Computed values

Formula; Space group; Case; Functional; Remark; Result
Ti3W; Fm-3m; Ti and W on each other's sites, charge: 0; r2SCAN; -; total energy change on exchanging the positions of two nearby atoms -0.18 eV
(100) C₂H₁₀CdCl₄N₂ surface; P2₁/c; terminated by half a plane of Cd over Cl, from the bulk band edges; HSE06; -; ionisation energy 8.11 eV
2H-WSe2; P63/mmc; Mo on W's site next to interstitial H; HSE06; shallow levels aren't counted; "highest thermodynamically stable charge state 1 e; minimum stable charge 0 e"
monoclinic HfO2; P21/c; F on O's site next to interstitial N; HSE06; "F_O–N_i(-2) can rearrange into a lower defect; F_O–N_i can rearrange into a lower defect"; "metastable (2-/1-) level relative to the valence band maximum 2.63 eV; metastable (2-/1-) level's depth below the conduction band minimum 3.06 eV"
β-TaON; -; v_O, in the growth environment that most promotes this defect; r2SCAN with HSE06 band edges; further charges may be stable; ΔHf (EF = E_VBM + Eg/2) 0.25 eV
(0001) HfCo₃B₂ surface; P6/mmm; terminated by 3 Co over HfB₂; r2SCAN; -; WF 4.91 eV
InGaZnO4; P2/m; W on In's site next to a vacancy of Zn, an ordered alloy; HSE06; "W_In(+3) may not be converged; the host may rearrange around v_Zn(+1); a lower state of v_Zn(+1) may be missing"; Eb for p-type limit, EF = Ev (positive if bound) -0.85 eV
(012) GdYO₃ surface; Pnma; terminated by YO over O, from the bulk band edges; HSE06; -; ionisation energy 5.71 eV